Simulation summary

Compound & Symmetry & Case & Method & Remark & Density of states within about 0.2 eV of the Fermi energy [states/eV per atom] \\
\hline
TaCu5 & P4/mmm & (110) surface, 5.7 Å film & r2SCAN+D3(BJ)-ATM+SOC & doubtful & 0.495 \\
purple plague (AuAl2) & Fm-3m & (311) surface, 5.4 Å film & r2SCAN meta-GGA & doubtful & 0.422 \\